First-principles data

When trigonal AgAlS2 (silver aluminum sulfide) (P3m1) is calculated with vdW-DF3-opt2, the calculated band-gap energy is 1.7 eV. As measured, AgAlS2 (chalcopyrite, I-42d) has a band gap of 3.13 eV.
When Rb2PdH2 (I4/mmm) is calculated with MS2, the volume is 24 A^3/atom.